DFT results

Calculations on UNI (space group P4/nmm, tetragonal) with rVV10 yield a magnetic moment of 0.67 μB per atom.
In the lab, YCo (amorphous) shows a saturation moment per atom of 0.3 μB (film, 4.2 K). With hybrid DFT (HSE06), we obtain for YCo (space group Cmcm) (on the lattice of YGe) a magnetic moment of 0.57 μB per atom.